DFT results

Formula & Symmetry & Functional & Formation energy from the elements [eV/atom] & experimental value \\
\hline
orthorhombic-II ZrO₂ & - & r2SCAN & -3.65 & ZrO2 (baddeleyite, P21/c): formation enthalpy -1097.5 kJ/mol (298.15 K) \\
Cs2PdIrO4 & Amm2 & r2SCAN & -1.10 & - \\